Computed values

r²SCAN with HSE06 band edges gives interstitial N in MgZnO2 (Pmc21) (an ordered alloy) (remark: a lower state may be missing; a further charge may be stable) a highest stable charge q of 3 e and a lowest stable charge state of -1 e.
HSE06 predicts that Y on Al's site in rhombohedral LaAlO3 (R-3c) has a highest stable charge q of 1 e and a lowest stable charge state of 0.00 e.
r²SCAN with HSE06 band edges predicts that Ru on the Ga site (Ru(Ga)) in luzonite Ga0.75Al0.25As (P-43m, #215) (ordered alloy) has a highest stable charge q of 1 e.
DD-RSH-CAM predicts that Pb on Mg's site in MgZnSe2 (P-4m2) (an ordered alloy) (remark: a further charge may be stable) has a highest stable charge q of 2 e and a lowest stable charge state of 0.00 e.
DD-RSH-CAM predicts that Au on the Mg site (Au(Mg)) in ordered Mg0.75Cd0.25Te (P-43m, #215) (ordered alloy) (remark: a charge may not be stable; this method missed its lab check) has a highest stable charge q of 3 e.
r²SCAN with HSE06 band edges gives Br on O's site in WO3 (P21/c) (on the 4e site with 2 W neighbours at a mean 1.97 Å) (remark: a charge may not be stable; a further charge may be stable; this method missed its lab check) a highest stable charge q of 5 e.
HSE06 gives K on the Be site (K(Be)) in wurtzite beryllia (remark: a further charge may be stable; not checked against measurements) a highest stable charge q of 1 e and a lowest stable charge state of -1 e.
HSE06 predicts that vanadium on the Ta site in LiNbO3-type lithium tantalate (remark: the carriers may be the host's own; a charge may not be stable; a further charge may be stable; this method missed its lab check) has a highest stable charge q of 4 e.
dielectric-dependent range-separated hybrid r²SCAN gives substitutional defect P_W in an unsupported 2H-WS2 sheet one monolayer thick a highest accessible stable charge state q of 1 e and a most negative stable charge state of -1 e.
r²SCAN with HSE06 band edges predicts that the Cr interstitial (Cr(i)) in ordered Mg0.25Zn0.75Se (P-43m, #215) (ordered alloy) (remark: a lower state may be missing; a further charge may be stable) has a highest stable charge q of 2 e and a lowest stable charge state of 0.00 e.
HSE06 predicts that Ti on the As site (Ti(As)) in α-arsenic tritelluride (C2/m, #12) (Wyckoff position 4i, 6-fold coordinated by Te, average bond length 2.87 Å) (remark: a further charge may be stable; this method missed its lab check) has a highest stable charge q of 1 e and a lowest stable charge state of 0.00 e.
r²SCAN+rVV10 with HSE06 band edges gives Al on the Cd site (Al(Cd)) in zincblende cadmium telluride (remark: this method missed its lab check) a highest stable charge q of 1 e and a lowest stable charge state of 0.00 e.
r²SCAN with HSE06 band edges predicts that the Pt interstitial (Pt(i)) in corundum-type gallium(III) oxide (remark: a lower state may be missing; the guest may have taken a host atom's site) has a highest stable charge q of 4 e.
r²SCAN+rVV10 with HSE06 band edges gives the Au interstitial (Au(i)) in ordered AlSb0.5As0.5 (P-4m2, #115) (ordered alloy) (remark: a lower state may be missing; a further charge may be stable) a highest stable charge q of 1 e and a lowest stable charge state of -1 e.
r²SCAN+rVV10 with HSE06 band edges gives Hf on the Bi site (Hf(Bi)) in rhombohedral bismuth(III) telluride (remark: a further charge may be stable; this method missed its lab check) a highest stable charge q of 1 e and a lowest stable charge state of 0.00 e.
HSE06 predicts that Ag on the Ba site (Ag(Ba)) in tetragonal BTO (P4mm, #99) (remark: the perfect host is probably unstable at 0 K) has a highest stable charge q of 1 e and a lowest stable charge state of -1 e.